crystal & space group & case & functional & remark & result \\
\hline
GaSb (F-43m) at a substitutional P doping level of 5.5×10²⁰ cm⁻³ (Sb-site dopant fraction x = 3.12%) & - & neutral dopants in a periodic supercell, lattice constants fixed at the undoped r2SCAN+rVV10 values, without SOC & TASK on r²SCAN geometries & not checked against measurements & ratio of free-carrier concentration in the host bands to dopant concentration 0.00 \\
SiMe3(NHSiMe3) adsorbed on bare monoclinic HfO2(001) & - & coverage 0.95 per nm², intact & r²SCAN+rVV10 & the surface is metastable, as it has a lower form; at best metastable, as a reacted form is lower in r2SCAN+rVV10; a bond of the surface opens & net Bader charge of the adsorbate 0.06 e; change in vacuum level on adsorption -0.74 eV \\
amorphous oxide with a metal composition of In:Ga:Zn = 2:3:1 & - & O atom (bonded to 3 In and 1 Ga; to 2 In and 1 Ga without the defect; 3.88 Å from the defect) at an O vacancy (charge +2; the missing O was bonded to 2 In, 1 Ga and 1 Zn; nearest metals In at 2.1 Å, Ga at 2.2 Å, In at 2.3 Å, Zn at 2.6 Å and In at 3.2 Å) & DFT-r2SCAN & not checked against measurements; a learned potential made the glass; without the cell's charged background, about 0.2 eV higher per unit of positive charge; with the core hole its sign may differ & initial-state chemical shift of the O 1s binding energy from its mean in the defect-free film 0.37 eV; defect-induced initial-state shift in the O 1s binding energy of the same atom 0.22 eV \\
clean aluminum (111) surface & - & ordered monolayer of the phosphonic acid C11H26NO3P (R-PO(OH)2 → RPO3H* + ½ H2, R = 11-aminoundecyl), 4.15 molecules/nm², 2 per cell & rev-vdW-DF2 & this kind of calculation missed its lab check & monolayer thickness (top atom of the uncoated surface to top atom of the molecules, excluding H) 14.0 angstrom \\
the reaction cyclo[CH(O)CH2CH2CHCHCH2CH2CH]* → cyclo[CCH(O)CH2CH2CHCHCH2CH2]* + H* on Rh(100) & - & - & rev-vdW-DF2 & this method missed its lab check & E$_a$ from the adsorbed reactant 0.07 eV \\
rock salt ZnO with Zr on 2.08% of the cation sites and compensating vacancies on 2.08% of the cation sites & - & stress-free, one quasi-random Zn46ZrO48 cell & DFT-r2SCAN & the same calculation in r2SCAN+rVV10 missed its lab check & energy difference from the wurtzite phase, E − E$_{wurtzite}$ 164.6 meV per formula unit \\
thermal ALD of Ir on Ir(211) using CpIr(1,3-butadiene) and O$_3$ & - & doses: 10 Pa for 2 s then 100 Pa for 10 s, with 5 s purges & a mean-field microkinetic model on r²SCAN+rVV10//rev-vdW-DF2 (worse than guessing on published processes) & this model missed its lab check; every site acts as a step edge in the model; the precursor already loosens a ligand as it lands; the model has no sink for the precursor's carbon, so any that stays limits growth; crowding rests on a rough rule; saturation is unsure, as dense layers rebuild the surface & minimum temperature of the ALD window, scanned from 50 to 400 °C 325 °C \\
beta-Ga2O3 & C2/m & In on Ga's site next to Si on Ga's site, charge +1, on the Ga site with 6 O at 1.94 to 2.07 Å and the Ga site with 4 O at 1.84 to 1.87 Å & DFT-r2SCAN & - & O Bader charge (one atom, 2.8 Å from the defect center) -1.50 e; Bader charge on a single O atom at 2.9 Å from the defect centre, the lower of 2 distinct values there -1.51 e; Bader charge on a single O atom at 2.9 Å from the defect centre, the higher of 2 distinct values there -1.30 e; O Bader charge (one atom, 3.2 Å from the defect center) -1.29 e; O Bader charge (one atom, 3.3 Å from the defect center) -1.30 e; Ga Bader charge (one atom, 3.6 Å from the defect center) 2.00 e \\
single Cr adatom on clean NiSi(010) (Pnma setting with b as the shortest axis) & - & - & transition-state theory on RPBE with r²SCAN+rVV10's prefactor & the same calculation in r2SCAN+rVV10 missed its lab check on barriers; the adatom is metastable, as it's lower once it enters or rearranges the surface; the thin slab distorts; the surface is metastable, as it has a lower form & rate constant k$_{hop}$(25 °C) per path, easiest direction 0.035 s⁻¹; rate constant k$_{hop}$(100 °C) per path, easiest direction 25 s⁻¹; rate constant k$_{hop}$(250 °C) per path, easiest direction 45000 s⁻¹; rate constant k$_{hop}$(400 °C) per path, easiest direction 2.9e+06 s⁻¹ \\
Ga vacancy near the interface of SiO$_2$ on the polar faces of GaN & - & d = 1.2 Å from interface 2 into GaN, (000-1) N-face of GaN abutting SiO$_2$, NN: 4 N & HISS & one site in one model; includes a wider rearrangement of the stack; not converged with the cell's size; the same calculation in HSE06 missed its lab check & U_eff (q = +3) 1.43 eV; U_eff (q = +2) 0.75 eV; U_eff (q = +1) -0.17 eV \\
wurtzite GaN & P6$_3$mc, no. 186 & defect pair of a germanium-on-gallium substitution and an arsenic-on-nitrogen substitution, charge +1, atom: Ge with 3 N at 1.88 Å and 1 As at 2.24 Å, part of the defect & DFT-r2SCAN & - & ground-state partial charge on germanium from Bader analysis 1.67 e \\
amorphous In-Ga-Zn oxide (In:Ga:Zn = 1:1:2) & - & Zn atom (bonded to 4 O; 3.78 Å from the defect) at an O vacancy with one H 3.1 Å away (charge -1; as H on metal; the missing O was bonded to 1 In, 1 Ga and 2 Zn; the metals nearest to the vacant site are In at 1.7 Å, In at 2.1 Å, Zn at 2.2 Å, Ga at 2.7 Å and Zn at 3.2 Å) & DFT-r2SCAN & not checked against measurements; a learned potential made the glass; metals trap two of the electrons, and in HSE06 such forms are almost never as stable as charge +1; includes a lasting rearrangement of the glass; without the cell's charged background, about 0.2 eV higher per unit of positive charge; with the core hole its sign may differ & initial-state chemical shift of the Zn 1s binding energy from its mean in the defect-free film 0.34 eV; defect-induced initial-state shift in the Zn 1s binding energy of the same atom -0.23 eV \\
Langmuir–Hinshelwood reaction of Ta(NH$_2$)I$_4$* with H* yielding Ta(NH$_2$)I$_3$* and HI* on N-terminated epsilon-TaN(10-11) & - & - & optB88-vdW//rev-vdW-DF2 & the same calculation in rev-vdW-DF2 missed its lab check; the barrier may be far too high, as the path may not begin at the reactant's lowest pose; no saddle, and the path may rise further & E$_{max}$(proposed path) − ΣE(separately adsorbed reactants) 2.27 eV \\
Cl/NiAl(110) (single adatom, bare surface) & - & - & RPBE & not checked against measurements & energy change on adsorbing an isolated atom on the surface (negative if bound) -2.818 eV \\
hydroxylated (101) face of α-cristobalite SiO$_2$ with 4.9 OH nm⁻² present as single silanols & - & band of the O-H stretch of weakly hydrogen-bonded OH bonded to Si (the lower in wavenumber of 2 such; one mode per cell) at the reacting site before the step O-HfI3* + H2S → O-HfI2(SH)* + HI (earlier: HfI4 binds at O-H and loses I as HI), slab model with a cell area of 1.6 nm² & r²SCAN+rVV10 & - & mean bond distance of the stretching bonds 0.969 angstrom; bond-projected interatomic force constant in Cartesian coordinates 44.8 eV/Å²; hydrogen-to-iodine distance in the hydrogen bond 2.60 angstrom \\
Cd interstitial in a-Si$_3$N$_4$ & - & charge state +2, E$_F$ at midgap, averaged over the lowest-energy site of each cell & DFT-r2SCAN & not checked against measurements; a learned potential made the glass; the guest binds to a flaw of the glass in some cells & heat of solution relative to bulk Cd 2.01 eV; solution energy relative to an isolated Cd atom 0.94 eV \\
O interstitial near the amorphous HfO$_2$/amorphous In$_3$GaZn$_2$O$_8$ interface & - & 4.3 Å into amorphous In$_3$GaZn$_2$O$_8$ from interface 2, bonded to 1 In + 2 O at charge +2 and to 3 In + 1 Zn at charge -2 & DFT-HSE06 & one site in one model; the glass itself may hold the carrier; includes a wider rearrangement of the stack; not converged with the cell's size; this method missed its lab check & thermodynamic charge-state transition energy (0/-2) measured from the valence band top of amorphous In$_3$GaZn$_2$O$_8$ 1.34 eV; E$_{CBM}$(a-In$_3$GaZn$_2$O$_8$) − ε(0/-2) 0.92 eV; thermodynamic charge-state transition energy (0/-2) measured from the valence band top of amorphous HfO$_2$ 1.48 eV; E$_{CBM}$(a-HfO$_2$) − ε(0/-2) 4.07 eV \\
reaction Ru(acac)2(CO)2* + O* → Ru(CH3C(O)CHC(CH2)O)(acac)(CO)2* + OH* on Ru(10-15) & - & acac: acetylacetonate & rev-vdW-DF2 & this method missed its lab check; a lower path, on which other bonds change too, may exist; the barrier may be far too high, as the path may not begin at the reactant's lowest pose & activation barrier with respect to the separately adsorbed reactants 1.61 eV \\
amorphous In-Ga-Zn oxide (In:Ga:Zn = 2:1:2) & - & In atom (bonded to 4 O; 2.99 Å from the defect) at interstitial H (charge -1; as H on metal; nearest metals Zn at 1.6 Å, Ga at 2.9 Å, In at 3.0 Å, Zn at 3.0 Å and In at 3.5 Å) & LAK on r²SCAN geometries & such values missed their lab check, which had only other elements; a learned potential made the glass; usually not the lowest form at this charge & QCC C_Q for In-115 -307 MHz \\
non-crystalline In-Ga oxide of metal composition In:Ga = 1:1 & - & O atom (bonded to 3 In; 2.95 Å from the defect) at an O vacancy (charge 0; the missing O was bonded to 1 In and 2 Ga; nearest metals In at 1.3 Å, Ga at 1.6 Å, In at 3.5 Å, Ga at 3.5 Å and Ga at 3.5 Å) & DFT-r2SCAN & not checked against measurements; a learned potential made the glass; includes a lasting rearrangement of the glass; with the core hole its sign may differ & initial-state chemical shift of the O 1s binding energy from its mean in the defect-free film -0.37 eV; defect-induced initial-state shift in the O 1s binding energy of the same atom 0.02 eV \\
reaction Ru(cyclo[CCHCHCHCH])(Cp)* → Ru(Cp)* + cyclo[CCHCHCHCH]* on Al/Ru-terminated RuAl(110) & - & - & harmonic transition-state theory on r²SCAN+rVV10//rev-vdW-DF2 & the same calculation in rev-vdW-DF2 missed its lab check on barriers; an adsorbate's ring lies on the surface, and has nearly left its metal; the barrier may be too low, as DFT didn't follow the whole path; the slab's lower magnetic state isn't used & log₁₀ of the forward rate constant k$_f$ (s⁻¹) at 200 °C 6.6; log₁₀ of the forward rate constant k$_f$ (s⁻¹) at 300 °C 7.8; log₁₀ of the forward rate constant k$_f$ (s⁻¹) at 400 °C 8.6 \\
m-ZrO$_2$ & - & iron-on-zirconium substitution, spin state with total moment 4 μB for defect charge 0 and 5 μB for defect charge -1 & DFT-HSE06 & the spin is unsure; such barriers missed their lab check, and real ones can be far lower & classical electron capture barrier at charge 0 from the configuration coordinate diagram 1.67 eV \\
hydrated F⁻ cleaving the Si-Si bond of SiH$_3$-SiH$_3$, a cluster model of silicon & - & 2 added explicit waters, c(etchant) = 1 mol/L, along the associative path & r²SCAN-D4/SMD//B3LYP-D4 & this method missed its lab check & ΔG of the reactant complex vs. separated reactants (25 °C) 27.7 kJ mol⁻¹; Gibbs free energy of the first transition state (Si-F bond formation) relative to the separated reactants at 25 °C 42.8 kJ mol⁻¹; ΔG of the first intermediate (adduct) vs. separated reactants at 25 °C 37.9 kJ mol⁻¹; second-intermediate free energy referenced to the free reactants (bond broken, entering group bonded to the centre, 25 °C) 78.4 kJ mol⁻¹; G$_{rel}$ of intermediate 3 (bond cleaved, new substituent on the central atom, 25 °C, zero at isolated reactants) 72.6 kJ mol⁻¹; G(TS4) − G(separated reactants) for H transfer at 25 °C 63.4 kJ mol⁻¹ \\
SiO$_2$-covered Si$_3$N$_4$ & - & added B atom (bonded to 3 N at 1.46 to 1.50 Å; 6.6 Å into the amorphous Si3N4 from the interface) at a Si dangling bond (backed by three N) with B in place of the Si (charge 0; 6.6 Å into the amorphous Si3N4 from the interface) in a stack & HSE06 ΔSCF & atoms' shifts narrowly missed their lab check; one small model of the interface & XPS binding energy of B 1s from the valence-band edge of amorphous Si$_3$N$_4$, with single-line calibration to experiment 189.67 eV \\